First-principles data

compound & system & method & remark & bond length Si-H [Å] & bond length Si-Si (to the surface) [Å] & height above the adsorbate-free surface's top heavy atom [Å] \\
\hline
(111) face of silicon whose topmost atoms each carry a single hydrogen atom & Si atom (in SiH3; bonded to 3 H, and to Si of the surface) of reacted SiH2 (turned into SiH3 (with H from the slab, on Si)), coverage 0.87 per nm² & r2SCAN+rVV10 & other products may be lower & 1.49 & 2.34 & 2.4 \\